According to vdW-DF2, TiMo2TaS8 in P-6m2 has a density of states within about 0.4 eV of the Fermi level of 0.342 states/eV per atom. At the HSE level, Cu2Ga2SeTe3 in C2 shows a calculated widest gap near the Fermi level of 1.309 eV and a calculated gap between filled and empty levels of 1.309 eV. According to GGA-PBEsol, Al substituting for In in Au5In in R32 (1 in 4) (remark: doubtful) has a density of states within about 0.4 eV of the Fermi level of 0.338 states/eV per atom. According to PBEsol+DMFT, RuPtO4 in P2_1/c has a largest lasting moment of a d shell in the paramagnet of 1.011 μB, a largest instantaneous moment of a d shell of 1.734 μB and a mass enhancement of the quasiparticles of 2.516. According to PET-OMat-S (machine-learned potential), Pb substituting for In in MgPt2In in P4/mmm (1 in 8) has a substitution energy of 1.28 eV. According to r²SCAN, Pt5NiCu6 in Immm has a density of states within about 0.4 eV of the Fermi level of 1.119 states/eV per atom. According to HSE, the (110) surface of CoCu2Al2 in I4mm (4.2 Å film) has a calculated band gap of 0.00 eV. At the r²SCAN level, NiTeO4 in Imma (remark: not the ground state) shows a lattice constant a of 5.979 Å, a lattice constant b of 6.093 Å and a lattice constant c of 8.562 Å. At the SG4 level, Bi4MoWO12 in Cm (remark: doubtful) shows an electron effective mass of 4.58 m_e. According to GGA-PBEsol, the (100) face of MgBiS2Br in C2/m (slab thickness = 6.3 Å) has a surface energy of 0.48 J/m2. According to r²SCAN, the (110) face of In6HgTe4 in P-1 (slab thickness = 12.1 Å) has a surface energy of 0.22 J/m2. According to GGA-PBEsol, TaCu2Zn3 in P4/mmm has a density of states within about 0.2 eV of the Fermi level of 0.359 states/eV per atom, a shear modulus (Hill average) of 66.23 GPa, a Young's modulus (Hill average) of 173.3 GPa, an elastic constant C11 of 232.7 GPa, an elastic constant C12 of 103.0 GPa and an elastic constant C13 of 131.5 GPa. At the r2SCAN+SOC level, FrAgSnCl5F in P1 shows an energy of mixing from FrAgSnF6 and FrAgSnCl6 in the P312 structure of -18.64 meV/atom. At the r²SCAN level, a neutral Sb interstitial in Ga5As4Sb in I-4 (40-atom cell, from the pure elements) shows a formation energy of 4.32 eV. At the HSE level, the (11-20) face of PdWP2 in P6_3/mmc (slab thickness = 8.5 Å) (remark: doubtful: it includes the strain energy of another functional's geometry) shows a surface energy of 1.86 J/m2. At the GGA-PBEsol level, a substitutional Ca impurity at the Sr site (Ca_Sr) in SrPd4Ag in F-43m (1 out of 4) shows a substitution energy of -0.32 eV. At the GGA-PBEsol level, Sr2UCu2S5 in C2/m shows a largest spin moment on one atom of 1.733 μB. According to PET-OMat-S (machine-learned potential), the (10-10) face of HfN in P6_3/mmc (slab thickness = 5.4 Å) has a surface energy of 1.46 J/m2. At the SOGGA11 level, a neutral Hf vacancy in HfZrTiTe6 in P3m1 (36-atom cell, from the pure elements) (remark: doubtful: it includes the strain energy of another functional's geometry) shows a formation energy of 5.67 eV. At the GGA-PBEsol level, Ru8PtRh3 in P-1 (middle pair) shows a density of states within about 0.4 eV of the Fermi level of 0.993 states/eV per atom and an interaction energy of the pair (negative for attraction) of -0.010 eV. According to HSE, the (10-11) face of ilmenite-type NaMnCl3 (slab thickness = 16.2 Å) has an ionization potential of 6.97 eV. According to MACE-MPA-0 (machine-learned potential), the (311) face of NiGe2 in Fm-3m (slab thickness = 8.5 Å) has a surface energy of 0.95 J/m2. According to LDA, Co substituting for Fe in a sheet of Fe2NiTe2 (1 in 8) has a work function of 4.29 eV. At the PBEsol+U level, a (101) film of EuRu2As2 (about 8 Å thick) shows a magnetic moment of 1.42 μB/atom.